DFT results

At the r2SCAN+rVV10 level, a (107)-oriented Ba2Cd surface [#139] shows an electron work function of 2.50 eV. According to r2SCAN+rVV10, the (101) surface of ErFeRu [Imma] has an electron work function of 3.06 eV.